Mg4Zn3O7 (space group R-3m)
functional: MACE-MPA-0 (machine-learned potential)
formation energy: -2.23 eV per atom